DFT results

According to HISS, Ti3Hf2Ge4(010) surface [P2_1/c, #14] (6.8-Å-thick slab) has a N(E) within ~0.2 eV of E_F of 0.511 states/eV per atom.
At the DFT-r2SCAN level, O_i^{×} in AgIrRu6 [P4/mmm, #123] (32-atom host supercell, chemical potentials taken from the elemental phases) shows a formation enthalpy of -0.14 eV.
According to LAK, In3GaMg2O8 [R3m, #160] has a m_h* (harmonic average over directions) of 1.404 m₀.
According to DFT-PBEsol, Ga3FeNb2 [P6_3/mmc, #194] has a polycrystalline transverse sound velocity of 3.356 km/s and a θ_D from the mean sound velocity of 457.8 K.
At the DFT-r2SCAN level, Y5Ir2O12 [C2/m] shows a net magnetic moment μ of 0.16 μB/atom.
At the DFT-r2SCAN level, Mn_Fe in delafossite FeCuO2 (1/7 substitution) shows a N(E) within ~0.4 eV of E_F of 0.330 states/eV per atom, a spin polarisation of the electronic states near the Fermi level of -91.32 %, a net magnetic moment of the simulation cell (spin only) of 32 μB and a highest spin magnetic moment among all atomic sites of 4.036 μB.
According to DFT-HSE06, PtIrRaO6 [P312, #149] (remark: doubtful: it includes the strain energy of another functional's geometry) has a ΔH_f of -1.10 eV atom⁻¹.
At the PET-OMat-S (machine-learned potential) level, Cl substituting for S (4-fold site) in Sc3S4 [P-1] (1 in 16) shows an energy of substitution of 0.00 eV.
According to DFT-PBEsol, MnTa3Mg4N8 [R-3m, #166] has a N(E) within ~0.4 eV of E_F of 0.332 states/eV per atom, a spin polarisation of the electronic states near the Fermi level of -29.21 % and a highest spin magnetic moment among all atomic sites of 1.545 μB.
According to SOGGA, Sb_Mg (site 3 of 3) in Zn3Cd2Mg3S8 [Pm, #6] (1/6 substitution) (remark: doubtful) has a net magnetic moment of the simulation cell (spin only) of 0.334 μB and a highest spin magnetic moment among all atomic sites of 0.079 μB.
According to r²SCAN+rVV10, CsBiSTe [R3m] (remark: doubtful) has a m_h* (harmonic average over directions) of 0.670 m₀.
At the DFT-HSE06 level, Ga3NbZr4(101) surface [I4/mcm, #140] (4.7-Å-thick slab) shows a computed band-gap energy of 0.00 eV.
At the BLYP level, PdRhScMg(110) surface [F-43m, #216] (11.2-Å-thick slab) shows a N(E) within ~0.2 eV of E_F of 0.519 states/eV per atom.
At the DFT-r2SCAN level, H_i^{×} in Ni2IrSc4 [R-3m, #166] (28-site supercell) shows a N(E) within ~0.4 eV of E_F of 0.520 states/eV per atom.
According to DFT-r2SCAN, Zn substituting for Cd (site 2 of 2) in MgCd2Hg2Te5 [Cm] (1 in 6) has a lattice constant a of 7.990 angstrom, a b-axis lattice constant of 4.614 angstrom, a lattice parameter c of 18.94 angstrom, an average bond length at the dopant site (4 nearest neighbors) of 2.679 angstrom and a relative change in volume per atom of -1.359 %.
At the DFT-r2SCAN level, W_Mo^{×} in Mo2W5Ta [I4/mmm, #139] (32-atom host supercell, chemical potentials taken from the elemental phases) shows a formation enthalpy of -0.02 eV.
According to r²SCAN+rVV10, full-Heusler SnNi2Nb(110) surface (13.0-Å-thick slab) has an E_vac − E_F of 4.67 eV.
At the MACE-MPA-0 (machine-learned potential) level, Sc3Se(001) surface [Cmcm, #63] (8.5-Å-thick slab) shows a surface energy per unit area of 1.38 J m-2.
At the DFT-PBEsol level, a neutral Co vacancy (site 1 of 4) in Mg3HfCo8 [P3m1] (36-atom cell) shows a mean outward displacement of first-shell atoms from the defect site of -0.007 angstrom and a displacement d_max of the most displaced host atom of 0.032 angstrom.
According to SCAN+rVV10, Sb_Sn in SnInAg5 [P4/mmm, #123] (1/4 substitution) (remark: doubtful: it includes the strain energy of another functional's geometry) has an energy of substitution of -0.12 eV.
At the N12 level, Co_Cu in černýite (SnCdCu2S4) (1/8 substitution) shows a net magnetic moment of the simulation cell (spin only) of 2.074 μB and a highest spin magnetic moment among all atomic sites of 1.778 μB.
At the DFT-PBEsol level, Hf substituting for Zr (site 2 of 3) in Zr3Ti3NbN7 [R3m] (11.1% Hf) shows a N(E) within ~0.4 eV of E_F of 0.381 states/eV per atom.
According to MACE-MPA-0 (machine-learned potential), ScTi2Fe3 [P4/mmm] has an elastic stiffness c44 of 67.26 GPa, a Poisson's ratio (Voigt–Reuss–Hill average) of 0.275, a polycrystalline longitudinal elastic wave velocity v_l of 6.409 km/s, a polycrystalline transverse sound velocity of 3.572 km/s and a θ_D from the mean sound velocity of 494.8 K.
At the SG4 level, Al_Ge in Pd4LaCaGe2 [P-6m2, #187] (1/8 substitution) (remark: doubtful: it includes the strain energy of another functional's geometry) shows an energy of substitution of -0.12 eV.
At the DFT-r2SCAN level, Pb_Si in SiO2 [I-42d, #122] (1/16 substitution) shows an energy of substitution of 7.76 eV.
According to SevenNet-l3i5 (machine-learned potential), NbTaHf2Ge2 [Immm, #71] has an isotropic shear modulus μ (Hill approximation) of 47.16 GPa, a VRH-averaged elastic modulus E of 128.0 GPa, a Poisson's ratio (Voigt–Reuss–Hill average) of 0.357, a polycrystalline longitudinal elastic wave velocity v_l of 4.246 km/s, a polycrystalline transverse sound velocity of 2.004 km/s and a θ_D from the mean sound velocity of 254.8 K.
According to DFT-PBEsol, a (010)-oriented film of CdPt2Ca2 (~9 Å thick, outermost Pt replaced by Ni) has a mean nearest-neighbour (NN) spacing of 2.697 angstrom, a geometric thickness (center to center of the outermost atoms) of 7.696 angstrom and a nearest-neighbour separation between a substitutional atom and the host film of 2.326 angstrom.
According to r²SCAN+SOC, a neutral Rh vacancy in SrRhGa6 [P4/mmm] (32-atom cell) has a N(E) within ~0.4 eV of E_F of 0.314 states/eV per atom.
According to rVV10, Pt3SeS5 [Cm, #8] has an atomic volume of 19.6 Å^3/atom.
At the DFT-r2SCAN level, a (100) film of SrPdZnSn2 (about 9 Å thick (on the ordered crystal's own axes)) shows an E_vac − E_F of 3.95 eV.
According to DFT-r2SCAN, Se_Te in In3SbTe2 [C2/m, #12] (1/10 substitution) (remark: doubtful: it includes the strain energy of another functional's geometry) has an energy of substitution of -0.29 eV.
At the r²SCAN+D3(BJ)-ATM level, Cu8Ti(100) surface [I4/mmm, #139] (7.7-Å-thick slab) shows a surface energy per unit area of 2.00 J m-2.